Computed values

O-site Br in wurtzite zinc oxide (P63mc) (q = +1) was studied in DFT-PBEsol, where its d_Br–Zn (3 nearest Zn) equals 2.42 Å, its Br–Zn bond-stretching force constant (3 nearest Zn neighbours) equals 4.1 eV/Å², its d(Br–Zn) for the 4th nearest Zn atom equals 2.48 Å and its spring constant along the line from bromine to the 4th closest zinc atom equals 3.1 eV/Å².